Computed values

D022 VAl3 (I4/mmm), Sc substituting for Al (site 1 of 2), 1 in 27
functional: PBEsol
remark: doubtful: the average over energy may be far from the value at the Fermi level itself, and can even change the other way
DOS within ~0.4 eV of E_F: 0.366 states/eV per atom

CuGaZr (#216), point defect Ti_Zr, 1 in 8
functional: r2SCAN-L
DOS within ~0.4 eV of E_F: 0.239 states/eV per atom

Au13Cu3 (#38)
functional: r2SCAN
DOS within ~0.4 eV of E_F: 0.262 states/eV per atom

CoCrNi2S4 (#111)
functional: OFR2
DOS within ~0.4 eV of E_F: 0.602 states/eV per atom
spin polarization around the Fermi energy: -15.05 %
maximum spin magnetic moment on a single atom: 1.502 μB